DFT results

[r2SCAN+rVV10] ZrO2:Y,H (P21/c monoclinic) with 3.12% cation-site Y and 1.56% anion-site H, stress-free, one quasi-random Zr31YO63H cell: average dynamical charge of Y, Born (transverse) = 3.87 e, average dynamical charge of Zr, Born (transverse) = 5.28 e, average dynamical charge of O, Born (transverse) = -2.65 e, average dynamical charge of H, Born (transverse) = -0.91 e
[HSE06 (partly with r2SCAN force constants) + T-matrix] MgO [Fm-3m], Zr on Mg's site, charge +2 (remark: not checked against measurements; the defect's scattering is probably a little low; a charged defect's resonance can depend on the cell's size): lowest phonon resonance frequency (sharp or broad resonance) in the scattering phase shifts = 5.5 THz
[r2SCAN-D4/SMD//B3LYP-D4] cleavage of the Si–O bond in the Sn silicate model cluster SiF3-OSn(OH)3 by aqueous HF, 3 further explicit waters, etchant at 1 mol/L, associative path (remark: this method missed its lab check; the change with temperature is unreliable; the metal has fewer neighbors than in many solids, so may react far more easily than its film; the metal may hold too few waters; forms with a further bridge, which can be much lower, were left out): base-10 logarithm of the per-bond Eyring rate in s⁻¹ at 80 °C and an etchant concentration of 1 mol L⁻¹ = 8.7
[RPBE//rev-vdW-DF2] the reaction SiH3N(CH3)2* → SiH2N(CH3)2* + H* on Si-terminated IrSi(011) (axes b < a < c) precovered with 3.8 PF3 per nm², 1.57 nm² cell (remark: the layer rearranges into a higher form than its reference, and a lower one may exist; the reactant is unbound in this method, so this means little): energy barrier for the surface reaction from the adsorbed initial state = 0.47 eV
[r2SCAN ΔSCF on r2SCAN+rVV10 geometries] hydroxylated bixbyite In2O3(111) surface with 3.4 bridging OH groups per nm², N atom (in C6H18N3Sn; bonded to 2 C and Sn, and to In of the surface; one of 2 alike) of the adsorbed product of the step O-H* + Sn(NMe2)4 → O-Sn(NMe2)3* + HNMe2, coverage 0.56 per nm² (remark: its lab check passed, but had no case like this; the product may have lower forms): BE(N 1s) relative to E_vac of the surface prior to adsorption (single-line experimental calibration) = 403.12 eV
[DFT-PBEsol] (0001)-oriented β-Si3N4 with 6.0 NH2 and 6.0 NH surface species per nm², band of the wag of NH2 bonded to two Si (mixed with the twist of NH2 bonded to two Si; one mode per cell) at the reacting site after the step N-H* + MoCl5 → N-MoCl4* + HCl, 1.5 nm² cell (remark: not checked against measurements; other bonds also changed, which the equation doesn't show; the product may have lower forms): infrared intensity I⊥ (per cell, field perpendicular to the surface plane) = 15 km/mol
[DFT-PBEsol] isolated H adatom on Zn(0001) (remark: not checked against measurements): E_ads (vs. isolated atom, negative = bound) = -1.778 eV
[RPBE on rescaled r2SCAN geometries] rhenium [P6_3/mmc], F bound to a monovacancy, F next to 3 Re (remark: not checked against measurements): ZPE-uncorrected E_bind(F_i–vacancy) with attraction taken as positive = 3.58 eV, F–vacancy binding energy (relative to interstitial F, positive for attraction, with r2SCAN ZPE correction) = 3.62 eV
[r2SCAN+rVV10//rev-vdW-DF2] SiH3N(CH3)2 on the Si-terminated (110) surface of Mo3Si precovered with 14.8 F/nm², 1.35 nm² cell (remark: the same calculation in rev-vdW-DF2 missed its lab check on clean surfaces; the surface itself rearranges; the layer rearranges into a lower form than its reference; an adsorbed state may be short-lived; it may split as it lands; may include a further rebuilding of the surface; it binds differently on the clean surface): adsorption energy difference from the bare surface (positive if weaker) = 1.79 eV
[DFT-HSE06] cubic diamond (carbon), interstitial Mo diffusion, path: the lowest for long-range travel, charge 0 (remark: the same calculation in r2SCAN missed its lab check): activation volume for migration (positive when the barrier increases with pressure) = 1.4 Å^3, strain derivative of the migration barrier for biaxial strain in the (001) plane (tensile positive), minimum over orientations = -325 meV/%, biaxial strain sensitivity of the activation energy for migration, (001) plane, tension positive, signed maximum over orientations = 61 meV/%, min. dE_m/dε over orientations (uniaxial stress ∥ [110], tensile ε > 0) = -305 meV/%, maximum strain derivative of the migration barrier over orientations, uniaxial stress along [110] (tensile strain positive) = 158 meV/%
[DFT-r2SCAN] Mo replacing Ni at the Σ9 (221) symmetric tilt boundary about [1-10] in CsCl-type NiAl, substituting on the most open Ni site, one solute atom per 0.74 nm² (remark: not checked against measurements): solute binding energy relative to a substitutional site in bulk NiAl, negative if bound = 0.07 eV
[DFT-HSE06] missing C atom near the SiO2/4H-SiC(1-100) interface, 0.2 Å into the 4H-SiC from interface 1, at a site bonded to 1 O + 3 Si (remark: one site in one model; one charge is only metastable; the defect moves or rebonds away from this site; its rebonding leaves an atom further out short of a bond; this method missed its lab check; includes rebonding): offset ΔQ of the potential energy minima in the configuration coordinate diagram, +2/+1 = 4.9 amu^½ Å
[harmonic transition-state theory on optB88-vdW//rev-vdW-DF2] the reaction SiH4* → SiH3* + H* on Ru(0001) precovered with 6.9 Cl per nm², 1.02 nm² cell (remark: the same calculation in rev-vdW-DF2 missed its lab check on clean surfaces' barriers; any barrier to entering the layer is left out): decadic logarithm of the reactive sticking coefficient at 300 °C in the absence of blocking by the layer = 0.0
[DFT-r2SCAN] hexagonal lanthanum oxide, Si_{La}–Y_{La} pair, charge +1, atom: O with 1 Si at 1.68 Å, 1 Y at 2.28 Å and 2 La at 2.46 to 2.47 Å, 1.7 Å from the defect: QTAIM atomic charge of O in the ground state = -1.55 e, Bader charge difference Δq of O (defective minus pristine crystal) = -0.19 e
[LC-ωPBE-D3(BJ)/SMD//B3LYP-D4] the aqueous oxidation of the Si-Si bond of Si(OH)3-Si(GeH3)3 (a cluster model of SiGe) by HO2⁻, 3 further explicit waters, etchant at 1 mol/L, multistep oxidation (remark: this method missed its lab check; the change with temperature is unreliable): base-10 logarithm of the per-bond Eyring rate in s⁻¹ at 80 °C and an etchant concentration of 1 mol L⁻¹ = 2.4
[transition-state theory on r2SCAN+rVV10] (NH2 + H)/Si(100)-(2×1) at one pair per dimer with all NH2 along the same edge of the row, reaction N-H* + Si2Cl6 → N-Si(SiCl3)Cl2* + HCl (first ligand exchange; SiCl3 = trichlorosilyl), 1.18 nm² cell (remark: this method missed its lab check on barriers): log10 of the barrier-crossing rate in s⁻¹ per vacant site from the gas phase at 100 °C and 1 Torr = 2.3, log10 of the barrier-crossing rate in s⁻¹ per vacant site from the gas phase at 200 °C and 1 Torr = 1.6, log10 of the barrier-crossing rate in s⁻¹ per vacant site from the gas phase at 300 °C and 1 Torr = 1.1, log10 of the barrier-crossing rate in s⁻¹ per vacant site from the gas phase at 400 °C and 1 Torr = 0.9